Calculated properties

1. SiO₂-capped Si₀.₇₅Ge₀.₂₅(001) pseudomorphically strained to silicon, Si dangling bond (backed by two Si and one Ge, a model of the Pb1 centre) with added OH (charge 0; 0.2 Å into the amorphous SiO2 from the interface; nearest its centre are O at 0.5 Å, H at 1.0 Å and Si at 1.3 Å) in a stack: PBEsol on HSE06 geometries (remark: atoms' shifts narrowly missed their lab check; one small model of the interface; the alloy is an ordered stand-in) initial-state Si 2p binding-energy shift caused by the defect (one atom 4.7 Å from the defect's centre) 0.03 eV
2. a single Mn adatom at a B step (with a triangular microfacet) of Pd(111): r²SCAN+rVV10 (remark: this method missed its lab check on metal adatoms; the slab's magnetism may be an artefact) adsorption energy at the step's foot, from the free atom (negative if bound) -4.527 eV
3. the reaction Si(CH3)3(OCH(CH2N(CH3)2)(CH3))* → Si(CH3)2(OCH(CH2N(CH3)2)(CH3))* + CH3* on Ni(111): r²SCAN+rVV10//rev-vdW-DF2 (remark: the same calculation in rev-vdW-DF2 missed its lab check) activation barrier from the adsorbed reactant 1.82 eV, energy of the transition state relative to the gas-phase reactant 0.06 eV
4. amorphous indium-zinc oxide (1:3 In:Zn), Zn atom (bonded to 4 O; 2.54 Å from the defect) at interstitial H (charge +1; as a hydroxyl; nearest metals Zn at 2.3 Å, Zn at 2.5 Å, In at 2.6 Å, In at 2.9 Å and Zn at 2.9 Å): r2SCAN meta-GGA (remark: such values missed their lab check; a learned potential made the glass; includes a lasting rearrangement of the glass) quadrupole coupling C_Q of ⁶⁷Zn -19.0 MHz, field-gradient asymmetry η 0.53
5. IrCl(CO)₃ adsorbed on Si-terminated IrSi(011) (axes b < a < c) with 7.6 Si per nm² adsorbed beforehand, 1.57 nm² surface supercell: rev-vdW-DF2 (remark: an adsorbed state may be short-lived; it may split as it lands) shortest bond from adsorbate Ir to surface Si 2.49 Å, shortest bond from adsorbate C to surface Si 1.89 Å, shortest bond from adsorbate O to surface Si 1.72 Å, shortest bond from adsorbate Cl to surface Si 2.46 Å, longest Ir-C bond length within the adsorbate 2.09 Å, longest C-O bond length within the adsorbate 1.44 Å
6. amorphous gallium-zinc oxide (5:1 Ga:Zn), O atom (bonded to 3 Ga and 1 Zn; 3.39 Å from the defect) at an O vacancy (charge 0; the missing O was bonded to 3 Ga; nearest metals Ga at 1.6 Å, Ga at 1.7 Å, Ga at 2.1 Å, Zn at 2.8 Å and Ga at 3.0 Å): r2SCAN meta-GGA (remark: such values missed their lab check; a learned potential made the glass) quadrupole coupling C_Q of ¹⁷O 2.89 MHz, field-gradient asymmetry η 0.17
7. cubic carbon (Fd3̄m, no. 227), point defect W_C, 1E20 defects/cm3 of charge +2, W relaxes away from the ideal site, phonon scattering by carriers not included: r²SCAN + T-matrix and Boltzmann transport (remark: this method missed its lab check on dopants that give free carriers) lattice thermal conductivity at 300 K (free paths limited by boundaries to 20 nm) 56.0 W/(m K), lattice thermal conductivity at 300 K (free paths limited by boundaries to 100 nm) 129 W/(m K), lattice thermal conductivity at 300 K (free paths limited by boundaries to 1000 nm) 202 W/(m K)
8. amorphous indium-gallium oxide (1:2 In:Ga), Ga atom (with a share of the trapped electrons; neighbours O at 1.89, 1.93 and 1.95 Å; nearest metal In at 2.71 Å; 1.59 Å from the defect) at an O vacancy (charge 0; the missing O was bonded to 1 In and 2 Ga; nearest metals Ga at 1.6 Å, In at 1.7 Å, Ga at 1.9 Å, Ga at 3.0 Å and Ga at 3.4 Å): r2SCAN meta-GGA (remark: such values missed their lab check; a learned potential made the glass) quadrupole coupling C_Q of ⁷¹Ga 14.8 MHz, field-gradient asymmetry η 0.23
9. INT3 of HF₂⁻ attack on the Sc-O bond of the ScF₂(H₂O)-OSc(OH)₂(H₂O) cluster model of Sc₂O₃ in aqueous solution, 3 further explicit waters, etchant at 1 mol/L, a path on which the metal first binds the new group; at this point: with the bond whole and a new group other than water on the metal: ωB97M-V/SMD//B3LYP-D4 Sc-O Wiberg bond order (bond to the leaving group) 0.20, intrinsic atomic orbital charge on the central Sc 1.42 e, intrinsic atomic orbital charge on the leaving O -0.70 e
10. wurtzite-structure GaN with 33.3% of its cation sites occupied by Lu, (0001) thin film, in-plane biaxial strain -3%, one Ga₃₂Lu₁₆N₄₈ quasirandom supercell, homogeneous ferroelectric switching along the path through the planar h-BN-like configuration: r²SCAN+rVV10 (remark: this method missed its lab check; real films switch at far lower fields) intrinsic coercive field from the path's steepest slope (forward) 44.0 MV/cm, intrinsic coercive field from the path's steepest slope (backward) 46.0 MV/cm
11. the reaction RuF5* → RuF4* + F* on Ru(0001) precovered with 4.9 C2H5 per nm², 1.02 nm² cell: optB88-vdW//rev-vdW-DF2 (remark: the same calculation in rev-vdW-DF2 missed its lab check on clean surfaces' barriers; the layer has a lower arrangement that the search missed; the search may have missed a lower arrangement of the layer; any barrier to entering the layer is left out; further bonds break past the saddle) energy of the transition state relative to the gas-phase reactant -4.39 eV
12. gas-phase ligand transfer Ti(CH₃CH(CH₃)O)4 + Si₂H₆ -> TiH(CH₃CH(CH₃)O)3 + CH₃CH(CH₃)OSiH₂SiH₃: transition-state theory with Eckart tunneling on ωB97M-V//ωB97X-D3(BJ) (remark: not checked against measurements) log10 of the rate constant in cm³ molecule⁻¹ s⁻¹ (100 °C, high-pressure limit) -22.7, log10 of the rate constant in cm³ molecule⁻¹ s⁻¹ (200 °C, high-pressure limit) -21.3, log10 of the rate constant in cm³ molecule⁻¹ s⁻¹ (300 °C, high-pressure limit) -20.3, log10 of the rate constant in cm³ molecule⁻¹ s⁻¹ (400 °C, high-pressure limit) -19.6
13. Be-doped 4H-SiC (P6₃mc, 1.56% of C sites substituted, 7.6×10²⁰ cm⁻³), r2SCAN cell dimensions of the dopant-free crystal, periodic neutral dopants, k site 4-fold coordinated by Si, local point group 3m, spin-orbit effects excluded: TASK on r²SCAN geometries (remark: not checked against measurements; another form is close in energy, and other methods may prefer it; the valence band edge is ill-defined) calculated mean energy of the second-lowest minority-spin impurity band in the gap (above the valence band edge) 1.66 eV, calculated bottom of the second-lowest minority-spin impurity band in the gap (above the valence band edge) 1.42 eV, calculated top of the second-lowest minority-spin impurity band in the gap (above the valence band edge) 1.86 eV, filling of the second-lowest minority-spin impurity band in the gap 0.0 %, share on Be of the second-lowest minority-spin impurity band in the gap 24 %, share on Be's neighbors of the second-lowest minority-spin impurity band in the gap 33 %
14. Mo(110) (clean surface), surface Mo atom (bonded to 10 Mo, and to Cl of the adsorbate; level with the adsorbate-free surface's top heavy atom; one of 3 alike) beside reacted SiH3Cl (split into SiH2 (on Mo), H (on Mo) and Cl (on Mo)), 0.89 nm⁻² coverage: r²SCAN ΔSCF on r²SCAN+rVV10 geometries (remark: its lab check passed, but had no case like this; other products may be lower) core-level Mo 3d5/2 binding energy (from the Fermi level, calibrated to one measured line) 227.73 eV, core-level Mo 3d5/2 binding-energy shift (relative to the substrate's own line) -0.17 eV, initial-state part of the Mo 3d5/2 shift (relative to the substrate's own line) 0.00 eV, final-state (screening) part of the Mo 3d5/2 shift (relative to the substrate's own line) -0.17 eV
15. cubic copper (Fm3̄m, no. 225), (100) cleavage through a layer of substitutional As on Cu sites, 3.92 As atoms/nm² (1 per 4 primitive surface cells), charge-neutral supercell, cleaved between atomic layers 1.79 Å apart: PBEsol on rescaled r²SCAN geometries (remark: not checked against measurements) relaxed work of separation (both faces together) 2.95 J/m²
16. inward diffusion of O at the Al/Rh-terminated RhAl(110) surface, 1.3 O atoms/nm², from its most stable site on the surface to that up to 2.15 Å deep: RPBE + harmonic transition-state theory on rescaled rev-vdW-DF2 geometries and vibrations (remark: not checked against measurements) log10 of the rate constant in s⁻¹ (200 °C) -23.9, log10 of the rate constant in s⁻¹ (300 °C) -17.5, log10 of the rate constant in s⁻¹ (400 °C) -13.0
17. HfZrO4 (Pc), Al on Hf's site next to W on Hf's site, polar orthorhombic phase, Hf and Zr in alternate (001) planes, charge -1, spin 1, about C1 symmetry, nucleus: Zr with 7 O at 2.02 to 2.34 Å, 3.41 Å from the atom with the most spin: PBEsol on HSE06 geometries net spin on the atom (in its Voronoi cell) 0.012 electrons
18. gaseous CoH(PF3)3: ωB97X-D3(BJ) dipole moment 1.08 D
19. Zr on Si's site near the interface of Hf0.5Zr0.5O2/SiO2 on Si(001), 0.8 Å into amorphous SiO₂ from interface 3 (second SiO₂/Hf₀.₅Zr₀.₅O₂ interface), site bonded to 4 O: HSE06 hybrid DFT (remark: one site in one model; shallow levels aren't counted) stable charge across the gap of Si 0.00 e
20. α-cristobalite SiO₂(101) with 4.9 NH₂ per nm², etch step (*O)SiF3 + H2O(g) → *OH + SiF3(OH)(g) (H2O breaking the last Si-O back bond; once the site has reacted with 2 HF), 1.63 nm² supercell: rev-vdW-DF2//r²SCAN+rVV10 (remark: r2SCAN+rVV10 missed its lab check on barriers; the surface is metastable, as it has a lower form) activation barrier (from the adsorbed state) 1.18 eV, transition-state energy (relative to the separated reactants) 0.64 eV, reverse barrier (from the adsorbed products) 0.96 eV, overall barrier (largest rise from any state to a later one, desorption included) 1.18 eV
21. amorphous In-Ga-Zn oxide (In:Ga:Zn = 3:2:1), O atom (bonded to 2 In and 1 Ga at 1.83 to 2.22 Å), defect-free, quenched sample 6: LAK on r²SCAN geometries (remark: such values missed their lab check; a learned potential made the glass) quadrupole coupling C_Q of ¹⁷O 4.86 MHz
22. reaction Rh(CH2CHCHCH2)Cp(g) + 9 HCOOH(g) → Rh(s) + 18 CO(g) + 29/2 H2(g): r²SCAN+rVV10//rev-vdW-DF2 (remark: this method missed its lab check, putting depositions too far uphill) electronic reaction energy 22.87 eV, reaction free energy with each gas at 1 bar (200 °C) 4.25 eV, reaction free energy with each gas at 1 bar (300 °C) 1.15 eV, reaction free energy with each gas at 1 bar (400 °C) -1.98 eV
23. elementary step (CH₃)₂NNH₂* → CH₃N(CH₂)NH₂* + H* on CO-covered Ir(111) with 7.8 preadsorbed CO per nm², 1.03 nm² surface supercell: harmonic transition-state theory on RPBE//rev-vdW-DF2 (remark: the layer rearranges into a higher form than its reference, and a lower one may exist; any barrier to entering the layer is left out; may be too fast, as any rise to the separated fragments isn't counted) log10 of the reaction probability per collision from the gas (300 °C, if the layer doesn't block it) -26.6
24. β-gallium oxide, nearest-neighbor Zn_Ga–Liᵢ pair, charge +2, spin 1, on the Ga site with 4 O at a mean 1.84 Å, about Cs symmetry, nucleus: Ga with 4 O at 1.82 to 1.86 Å, 3.25 Å from the atom with the most spin, mean of 2 alike: PBEsol on HSE06 geometries quadrupole coupling eQVzz/h of ⁶⁹Ga 18.1 MHz, net spin on the atom (in its Voronoi cell) -0.001 electrons